formula; symmetry; case; method; remark; calculated band gap [eV]; observed
ordered SrSe0.5S2.5; P1; -; DFT-HSE06; -; 1.83; -
Ca3MgRh4N4; I4/mmm; -; DFT-r2SCAN; -; 0.00; -
Ba3Hf2O7; I4/mmm; +1.5% biaxial strain in the (100) plane; DFT-HSE06; -; 5.11; -
ZrCu2Cd; Fm-3m; -; DFT-PBEsol; -; 0.00; -
Ba2NiGe; Cm; -; DFT (LDA); -; 0.00; -
LuWO4; P2/c; at 10 GPa; r²SCAN+SOC; -; 0.00; -
ordered Hf0.5Zr0.5O2; P-42_1m; on the lattice of HfTiO4; DFT-PBEsol; -; 3.99; -
ScNi5; F-43m; -0.8% biaxial strain in the (111) plane; DFT-HSE06; -; 0.00; -
SrSn4S5; Immm; -; HISS+SOC; -; 0.59; -
Fe3PbSn2; P6/mmm; -; WC; not the ground state; 0.00; -
Cu2Se; Pn-3m; -; r²SCAN0; -; 3.83; Cu2Se (α, Fm-3m): band gap = 1.25 eV
BaCa3Ir2Ag2N2; Fmmm; -; r²SCAN-L; -; 0.00; -
ordered HgS0.4Te0.6; Imm2; on the lattice of Cd5S2Te3; DFT-r2SCAN; -; 0.00; -
H4NF; P63mc; at 12 GPa; DFT-HSE06; -; 8.24; -
GeC; Ama2; -; rSCAN; -; 0.00; -
Sr2Cr3As2O2; I-4m2; at 4 GPa; DFT-HSE06; -; 0.00; -